First-principles data

Within r²SCAN, K$_5$CuO$_2$(CO$_3$) [Aem2] is found to have an effective mass of holes in the c direction of 3.6 m_e, a hole effective mass along the b axis of 26 m_e and an effective mass of holes in the a direction of 44 m_e.
C$_3$H$_{10}$NBr [P2$_1$/m] was studied in r2SCAN+rVV10, where its formation energy equals -0.27 eV atom⁻¹.
Within r²SCAN, Zr6RhSn [Pm-3] is found to have a ρ of 7.58 g/cm³.
Co4NdB [P6/mmm, no. 191] was studied in r²SCAN (remark: metallic, and in good metals electrons carry most of the heat), where its Pugh's ratio B/G equals 2.18, its compressional wave velocity equals 5.46 km/s, its transverse sound velocity equals 2.91 km/s, its mean acoustic wave velocity equals 3.25 km/s, its θ$_D$ equals 414 K and its minimum phonon thermal conductivity equals 1.1 W m⁻¹ K⁻¹.
Experiment gives Na3ScF6 (P21/c) a refractive index of 1.368 (β, at 589 nm, in the basal plane). Within r2SCAN shifted to the HSE06 gap, cryolite-type sodium hexafluoroscandate is found to have a n$_∞$ of 1.40, a high-frequency dielectric constant ε$_∞$ of 1.97, a n at 589 nm of 1.41, a double refraction at long wavelengths of 0.006, an optical anisotropy Δn (589 nm) of 0.007 and an Abbe coefficient of 84.
Li3Ba6I14 [P3] was studied in r2SCAN+rVV10, where its N_5d(E$_F$) of Ba in states/(eV·Ba atom) equals 0.68 and its N_5p(E$_F$) of I in states/(eV·I atom) equals 0.016.
Within r²SCAN, K$_2$Li$_2$SeS [P4mm] is found to have an energy above the ground-state hull of 6 meV per atom, an atomisation energy per atom of 3.14 eV atom⁻¹ and a ρ of 2.45 g/cm³.
C$_6$H$_4$Au$_2$Cl$_6$N$_2$S$_2$ [C2/c] was studied in r2SCAN+rVV10, where its electron density-of-states effective mass equals 5.0 m_e, its N$_C$ (300 K) equals 2.8e+20 per cm³, its energy separation between the two lowest conduction bands equals 0.00 eV, its hole effective mass equals 7.1 m_e, its density of states effective mass of holes equals 6.7 m_e and its N$_v$ at 300 K equals 4.3e+20 per cm³.
Within r2SCAN+U+rVV10, Co2NaK3Cl8 [P-3m1] is found to have a minimum Co–Cl interatomic distance of 2.22 Å, a minimum Na–Cl interatomic distance of 2.66 Å and a minimum K–Cl interatomic distance of 2.94 Å.
Cu$_2$Ge(PO$_4$)$_2$(OH)$_2$·4H$_2$O [P2$_1$/c] was studied in r2SCAN+U, where its Bader partial charge averaged over Cu sites equals 1.34 e, its Bader partial charge averaged over Ge sites equals 2.64 e, its Bader partial charge averaged over H sites equals 0.63 e, its Bader partial charge averaged over P sites equals 3.88 e and its Bader partial charge averaged over O sites equals -1.38 e.
Within r2SCAN+U, K3MoF8 [C2/c] is found to have an energy above the ground-state hull of 0.0 meV per atom and a ρ of 3.21 g/cm³.
Within r2SCAN+rVV10, TlPdPaSe$_3$ [Cmcm] is found to have an average Bader volume of Tl of 28.5 Å^3, an average Bader volume of Pd of 19.5 Å^3, an average Bader volume of Pa of 19.7 Å^3 and an average Bader volume of Se of 27.9 Å^3.
Tl$_3$CrBr$_6$ [P2$_1$/c] was studied in r2SCAN+U+rVV10, where its local magnetic moment on Cr equals 2.92 μ_B.
V$_5$NiRh$_6$ [Immm] was studied in r²SCAN (remark: metallic, and in good metals electrons carry most of the heat), where its Pugh's ratio B/G equals 2.23, its compressional wave velocity equals 6.28 km/s, its transverse sound velocity equals 3.33 km/s, its mean acoustic wave velocity equals 3.72 km/s, its θ$_D$ equals 468 K and its minimum phonon thermal conductivity equals 1.3 W m⁻¹ K⁻¹.
CsRb$_2$BP$_2$ [C2/c] was studied in r2SCAN+rVV10, where its electron density-of-states effective mass equals 0.55 m_e, its N$_C$ (300 K) equals 1e+19 per cm³, its energy separation between the two lowest conduction bands equals 0.80 eV, its hole effective mass equals 2.1 m_e, its density of states effective mass of holes equals 3.6 m_e and its N$_v$ at 300 K equals 1.7e+20 per cm³.
YCo$_4$Sn$_{12}$ [Im$\bar{3}$] was studied in r²SCAN, where its net magnetization equals 0.00 Bohr magnetons per atom.
Measurements on PbCu(SO4)(OH)2 (phase not stated) find an ordered moment of 0.5 μB (single crystal, for Cu, 1.7 K, approximate; incommensurate helical structure, neutron diffraction). PbCu(SO$_4$)(OH)$_2$ [P2$_1$/m] was studied in r2SCAN+rVV10, where its local magnetic moment on Cu equals 0.69 μ_B.
Sr2Ca2Bi2S [I4/mmm] was studied in r2SCAN+rVV10, where its modulus of rigidity equals 27.0 GPa, its Young's modulus E equals 65.9 GPa, its Poisson's ratio (μ) equals 0.22, its ρ equals 4.99 g/cm³, its K equals 39.2 GPa and its universal anisotropy index A^U equals 0.61.
Within r²SCAN, CoNiPt [Imm2] is found to have an ε″ (interband, 0.5 eV) of 74, an ε″ (interband, 0.75 eV) of 74, an ε″ (interband, 1 eV) of 50, an ε″ (interband, 1.25 eV) of 42, an ε″ (interband, 1.5 eV) of 36 and an ε″ (interband, 2 eV) of 26.
Ca2P2Se6 [P21/c] was studied in HSE06, where its theoretical minimum vertical gap between the valence and conduction bands equals 3.21 eV and its theoretical band gap with SOC equals 3.16 eV.
Within r²SCAN, KScH$_2$As$_2$O$_8$ [C2/c] is found to have an electron occupation of the 3p subshell per potassium atom of 6.0, a centre of gravity of the occupied K 3p states with respect to the top of the valence band of -10.82 eV, an electron occupation of the 3d subshell per scandium atom of 1.1, a centre of gravity of the occupied Sc 3d states with respect to the top of the valence band of -2.54 eV, an electron occupation of the 1s subshell per hydrogen atom of 0.3 and a centre of gravity of the occupied H 1s states with respect to the top of the valence band of -6.44 eV.
Within r2SCAN+rVV10, C14H8Cd3N10S6 [P-1] is found to have an energy above the ground-state hull of 264 meV per atom, an atomisation energy per atom of 4.77 eV atom⁻¹ and a ρ of 2.32 g/cm³.
Sc$_6$ZnBi$_2$ [P$\bar{6}$2m] was studied in r²SCAN, where its N_3d(E$_F$) of Sc in states/(eV·Sc atom) equals 0.63, its N_3d(E$_F$) of Zn in states/(eV·Zn atom) equals 0.017, its N_6s(E$_F$) of Bi in states/(eV·Bi atom) equals 0.001 and its N_6p(E$_F$) of Bi in states/(eV·Bi atom) equals 0.074.
Within r2SCAN+U, LaCrSbO6 [Cc] is found to have a largest magnetic moment from the spin density integrated over an atomic sphere of 1.69 μ_B and a min E(other magnetic orders) − min E(altermagnetic orders) of -2.2 meV per magnetic atom.
ScZrCu$_2$ [Cmcm] was studied in r²SCAN, where its N(E$_F$) equals 0.61 per eV per atom.
Within r²SCAN, Ir$_2$AuBe$_3$ [P4/mmm] is found to have a formation energy of -0.52 eV atom⁻¹.
Within r2SCAN + SOC, RaSr4Cl10 [R-3m] is found to have a r²SCAN energy gap with spin-orbit interaction of 5.83 eV.
Within r²SCAN, quaternary Heusler VFeCoSi is found to have an ε″ (interband, 0.5 eV) of 1.0, an ε″ (interband, 0.75 eV) of 34, an ε″ (interband, 1 eV) of 25, an ε″ (interband, 1.25 eV) of 16, an ε″ (interband, 1.5 eV) of 15 and an ε″ (interband, 2 eV) of 31.
Fr$_2$LiGdCl$_6$ [Fm$\bar{3}$m] was studied in r2SCAN+rVV10 shifted to the HSE06 gap, where its lowest photon energy with direct absorption coefficient α$_{dir}$ ≥ 10 μm⁻¹ equals 7.33 eV, its direct-transition absorption coefficient α(589 nm) equals 0.00 per μm and its ideal solar cell efficiency η (thickness L = 0.5 μm, direct absorption) equals 0.0 %.
Mg$_2$Ir$_5$SnSi$_2$ [P4/mbm] was studied in r²SCAN, where its formation energy equals -0.55 eV atom⁻¹.
Within r2SCAN+U, MgNiCm$_2$O$_6$ [R$\bar{3}$] is found to have a net magnetic moment of 0.00 μB per formula unit.
Within HSE06, C$_{16}$H$_{16}$N$_2$O$_4$ [P$\bar{1}$] is found to have a theoretical minimum vertical gap between the valence and conduction bands of 3.99 eV and a theoretical band gap with SOC of 3.82 eV.